Simulation summary

Ir2PdSn4 (space group R-3m) / OFR2 / mean density of states in a window of roughly ±0.4 eV centred on E<sub>F</sub> 0.430 states/eV per atom